DFT results

rhombohedral CaLaPTe [R3m], (112̄0) face | RPBE (remark: relaxed again to a volume 10% larger than its try's) | H adsorption energy (RPBE) 0.43 eV
monoclinic Ag₂Ni₂AsO₆ [C2/m], (131̄) face | RPBE (remark: relaxed again to a volume 8% larger than its try's) | H adsorption energy (RPBE) -1.07 eV | Cl adsorption energy (RPBE) -0.05 eV | RPBE adsorption energy difference E_ads(H) − E_ads(Cl) -1.02 eV
Sr3Ni4Ir2As6 [Immm], (011) surface | RPBE | H adsorption energy (RPBE) 0.31 eV | S adsorption energy (RPBE) -0.68 eV | RPBE adsorption energy difference E_ads(H) − E_ads(S) 0.99 eV
Pd6Cu3Al [P21/m], (010) surface | RPBE | H adsorption energy (RPBE) -0.31 eV | *CO adsorption energy ΔE from RPBE -1.47 eV | ΔE(*H) − ΔE(*CO) (GGA-RPBE) 1.16 eV
orthorhombic Rh₈CdZn₇Sb₈ [Immm], (101) face | RPBE | H adsorption energy (RPBE) -0.15 eV
AgZr3Te6 [P-31m], (0001) surface | RPBE | H adsorption energy (RPBE) 0.63 eV | *CO adsorption energy ΔE from RPBE -0.54 eV | ΔE(*H) − ΔE(*CO) (GGA-RPBE) 1.17 eV
tetragonal ScHf₂CN₂ [P4/nmm], (001) face, slab: large | RPBE | H adsorption energy (RPBE) 0.12 eV
In2Zr6P3S6 [P63/m], (0001) surface, slab: large | RPBE | H adsorption energy (RPBE) 1.14 eV
χ-WCo₃, (0001) face | RPBE | H adsorption energy (RPBE) -0.58 eV | N adsorption energy (RPBE) -0.69 eV | RPBE adsorption energy difference E_ads(H) − E_ads(N) 0.11 eV
Mg2In12Sn10PTe23 [Imm2], (103) surface | RPBE (remark: relaxed again to a volume 8% larger than its try's) | H adsorption energy (RPBE) -0.03 eV | *OH adsorption energy ΔE from RPBE 0.26 eV | ΔE(*H) − ΔE(*OH) (GGA-RPBE) -0.29 eV
tetragonal Ca₂PdAu [P4/mmm], (102) face | RPBE (remark: relaxed again to a volume 8% larger than its try's) | H adsorption energy (RPBE) -0.27 eV | *CO adsorption energy ΔE from RPBE -0.60 eV | ΔE(*H) − ΔE(*CO) (GGA-RPBE) 0.33 eV
Ni2Cu2Zn3Sn [P63/mmc] | RPBE (remark: −0.34 eV on another face) | H adsorption energy (RPBE) -0.12 eV